r2SCAN predicts that Cu1 F5 Na2 (space group Imm2, No. 44) has a size of the Cu NMR quadrupolar coupling C_Q of 45.2 MHz and a maximum copper nuclear quadrupole resonance (NQR) frequency of 23.1 MHz. r2SCAN+rVV10 gives Br5 Ca2 Cs3 I2 (space group I4/mmm, No. 139) a size of the I NMR quadrupolar coupling C_Q of 103 MHz and a maximum iodine nuclear quadrupole resonance (NQR) frequency of 30.8 MHz.